First-principles data

| Compound | Symmetry | System | Method | Remark | Maximum zone-center phonon frequency (no LO-TO splitting) [1/cm] |
|---|---|---|---|---|---|
| Ba<sub>3</sub>PtO<sub>4</sub> | I4/mmm | -1% equibiaxial strain in (001) | LDA | without LO-TO splitting | 684 |
| TaNb<sub>2</sub>Ag<sub>6</sub>In<sub>3</sub> | Cmmm | - | r2SCAN | without LO-TO splitting | 186 |
| ordered Ga<sub>0.75</sub>Al<sub>0.25</sub>Sb<sub>0.25</sub>P<sub>0.75</sub> | Pm | - | r2SCAN | without LO-TO splitting | 405 |
| Cr<sub>8</sub>Al<sub>3</sub>C | P422 | - | r2SCAN | without LO-TO splitting | 658 |
| K<sub>2</sub>CaCl<sub>4</sub> | C2/m | +1% equibiaxial strain in (010) | r2SCAN | without LO-TO splitting | 243 |
| TlInZnSiTe<sub>4</sub> | I222 | [100] axis strained by +1.5%, remaining dimensions unchanged | HISS | without LO-TO splitting | 371 |
| WTiRu<sub>2</sub>C<sub>4</sub> | Pmm2 | - | PBEsol | without LO-TO splitting | 712 |
| ordered Mg<sub>0.5</sub>Zn<sub>0.5</sub>Se<sub>0.5</sub>Te<sub>0.5</sub> | Cc | - | PBEsol | without LO-TO splitting | 285 |
| ZrSnPtTe6 | Cm | - | rVV10 | without LO-TO splitting | 208 |
| Al4PN2Sb | P-4m2 | - | MACE-MPA-0 (machine-learned potential) | without LO-TO splitting | 526 |
| Mg3Ca | Pm-3m | - | PET-OMAD-S (machine-learned potential) | without LO-TO splitting | 221 |
| Pt<sub>3</sub>SSe<sub>2</sub>Te<sub>3</sub> | P3m1 | - | r2SCAN+rVV10 | without LO-TO splitting | 282 |